Calculations on the (001) Ir4Mn surface [I4/m] (5.7 Å thin film) with HSE06 (remark: not the ground state; doubtful: it includes the strain energy of another functional's geometry) yield a surface energy per unit area of 2.96 J/m².
Calculations on the (001) Ir2Nb surface [I41/amd] (6.0 Å thin film) with r2SCAN yield a surface energy per unit area of 3.11 J/m².
With HSE06, we obtain for the (110) surface of YbPtSb [F-43m] (4.6 Å film) (remark: doubtful: it includes the strain energy of another functional's geometry) a surface energy per unit area of 0.71 J/m².
With vdW-DF-cx, we obtain for the (0001) hexagonal H3O3Y surface (3.5 Å thin film) (remark: doubtful: it includes the strain energy of another functional's geometry) a surface energy per unit area of 0.52 J/m².
With PBEsol, we obtain for the (010) surface of WRuCu2Al6 [Amm2] (6.4 Å film) a surface energy per unit area of 1.53 J/m².
Calculations on the (100) surface of HfNb4N5 [I4/m] (7.0 Å film) with r²SCAN+SOC yield a surface energy per unit area of 1.96 J/m².
Calculations on the (100) LiNaTe surface [P4/nmm] (11.2 Å thin film) with PET-OMAD-S (machine-learned potential) yield a surface energy per unit area of 0.42 J/m².
Calculations on the (010) Cd3Mg2S2Se3 surface [Cm] (6.3 Å thin film) with r²SCAN+SOC (remark: doubtful: it includes the strain energy of another functional's geometry) yield a surface energy per unit area of 0.49 J/m².
With HSE12s, we obtain for the (110) Cu2Nb surface [I4/mmm] (9.6 Å thin film) (remark: doubtful: it includes the strain energy of another functional's geometry) a surface energy per unit area of 1.89 J/m².
With HSEsol, we obtain for the (11-20) surface of NaICl2 [P63/mmc] (10.9 Å film) (remark: doubtful: it includes the strain energy of another functional's geometry) a surface energy per unit area of 0.10 J/m².
With r2SCAN, we obtain for the (11-20) AuPt2Sr6 surface [P-31m] (7.4 Å thin film) a surface energy per unit area of 0.62 J/m².
With r2SCAN, we obtain for the (110) AgCa5 surface [P4/mmm] (8.0 Å thin film) a surface energy per unit area of 0.53 J/m².
Calculations on the (100) surface of Co2Zn2Ga [P4/mbm] (11.8 Å film) with PET-OMat-S (machine-learned potential) yield a surface energy per unit area of 1.60 J/m².
Calculations on the (110) AgPd2Sb surface [Fm-3m] (4.6 Å thin film) with HSE06 (remark: doubtful: it includes the strain energy of another functional's geometry) yield a surface energy per unit area of 0.72 J/m².
With MS0, we obtain for the (11-20) LaLi2NaP2 surface [P-3m1] (6.4 Å thin film) (remark: doubtful: it includes the strain energy of another functional's geometry) a surface energy per unit area of 0.97 J/m².
Calculations on the (0001) Ag3Sn surface [P63/mmc] (9.5 Å thin film) with MACE-MPA-0 (machine-learned potential) yield a surface energy per unit area of 0.57 J/m².
With MACE-MPA-0 (machine-learned potential), we obtain for the (100) PdTa8 surface [I4/mmm] (19.3 Å thin film) a surface energy per unit area of 2.78 J/m².
With r2SCAN, we obtain for the (100) PdSi2Zr2 surface [Immm] (7.6 Å thin film) a surface energy per unit area of 2.23 J/m².
Calculations on the (11-20) surface of BaSc2S3 [P-3m1] (5.7 Å film) with HSE06 (remark: doubtful: it includes the strain energy of another functional's geometry) yield a surface energy per unit area of 0.75 J/m².
Calculations on the (110) O4TiW surface [Pmc21] (3.6 Å thin film) with BLYP (remark: doubtful: it includes the strain energy of another functional's geometry) yield a surface energy per unit area of 0.34 J/m².
Calculations on the (010) CuHgIS surface [Pna21] (8.3 Å thin film) with GAM (remark: doubtful: it includes the strain energy of another functional's geometry) yield a surface energy per unit area of 0.17 J/m².
With r2SCAN, we obtain for the (101) BeCu2I4 surface [I-42m] (10.5 Å thin film) a surface energy per unit area of 0.12 J/m².
Calculations on the (100) B2CoMo2 surface [Immm] (7.9 Å thin film) with MACE-MPA-0 (machine-learned potential) (remark: doubtful: the cells may differ in a second way, such as a distortion that only some of them made, so their differences needn't come from the stated change) yield a surface energy per unit area of 3.81 J/m².
Calculations on the (11-20) surface of SrRuNiO6 [P312] (5.0 Å film) with r2SCAN yield a surface energy per unit area of 0.65 J/m².